Relaxed structures from a DFT study of a free-standing (112) film of 16 cation layers cut from tetragonal (P42/nmc) HfO2; indexed on a 3.6 × 3.6 × 5.2 Å cell, bare

They can include metastable forms, forms that only their symmetry keeps from distorting, and reference structures, such as a clean host or a free molecule. Many lattices were held, and may come from another functional. Learned potentials proposed many of the starting structures, and made any amorphous part.

A film (32 Hf and 64 O atoms), relaxed in r2SCAN+rVV10:
96
Lattice="5.0421 0 0 0 7.2123 0 0 0 41.6" pbc="T T F"
O 1.403 1.978 6.994
O 4.248 4.836 7.023
O 3.839 2.068 7.168
Hf 2.601 0.396 7.431
Hf 2.677 3.723 7.469
O 1.763 5.714 7.535
O 4.395 7.21 8.326
Hf 0.094 1.941 8.737
Hf 0.069 5.376 8.776
O 1.345 3.62 9.098
O 1.877 0.801 9.194
O 3.844 3.671 9.203
O 4.439 1.362 10.612
O 1.349 5.753 10.565
O 3.87 5.839 10.694
Hf 2.591 4.062 10.876
Hf 2.634 0.283 11.032
O 1.916 2.236 11.472
O 4.427 3.733 11.928
Hf 0.088 5.663 12.407
Hf 0.098 1.941 12.526
O 1.359 0.113 12.711
O 3.884 0.235 12.813
O 1.913 4.622 12.774
O 1.356 2.282 14.196
O 3.877 2.394 14.342
O 4.445 5.125 14.254
Hf 2.607 0.584 14.474
Hf 2.626 4.08 14.6
O 1.904 5.999 15.092
O 4.38 0.265 15.607
Hf 0.098 2.222 16.034
Hf 0.123 5.709 16.207
O 1.359 3.869 16.284
O 1.863 1.111 16.371
O 3.879 4.048 16.472
O 1.388 5.974 17.845
O 4.407 1.753 17.855
Hf 2.602 4.342 18.115
O 3.919 6.146 18.108
Hf 2.655 0.601 18.173
O 1.865 2.513 18.576
O 4.104 4.028 19.514
Hf 0.19 2.352 19.722
O 1.371 0.38 19.755
Hf 0.037 5.995 19.905
O 1.487 4.516 20.021
O 3.867 0.801 20.128
O 3.712 5.87 21.473
O 1.052 2.157 21.579
Hf 2.5 0.677 21.695
O 1.166 6.292 21.846
Hf 2.347 4.32 21.88
O 3.478 2.644 22.083
O 0.672 4.159 23.026
Hf 4.924 6.072 23.428
O 3.659 0.526 23.492
Hf 4.976 2.33 23.486
O 3.172 4.919 23.745
O 1.148 0.698 23.755
O 3.698 2.624 25.128
O 0.673 5.562 25.23
O 1.176 2.803 25.317
Hf 2.412 0.962 25.394
Hf 2.438 4.45 25.566
O 3.197 6.406 25.994
O 0.631 0.673 26.508
Hf 4.951 2.592 27
Hf 4.971 6.088 27.126
O 3.132 1.547 27.346
O 3.7 4.277 27.258
O 1.178 4.39 27.404
O 0.621 2.05 28.826
O 3.693 6.437 28.788
O 1.176 6.559 28.89
Hf 2.436 4.731 29.074
Hf 2.447 1.01 29.193
O 3.15 2.939 29.672
O 0.619 4.436 30.128
Hf 4.943 6.39 30.568
Hf 4.986 2.61 30.724
O 3.707 0.833 30.906
O 1.186 0.919 31.035
O 3.138 5.309 30.988
O 3.732 3 32.397
O 0.657 5.87 32.405
O 1.189 3.051 32.502
Hf 2.465 1.296 32.825
Hf 2.441 4.731 32.863
O 3.181 6.674 33.273
O 0.772 0.958 34.065
Hf 4.899 2.949 34.131
Hf 4.976 6.276 34.169
O 3.737 4.604 34.432
O 3.33 1.835 34.577
O 1.132 4.695 34.606
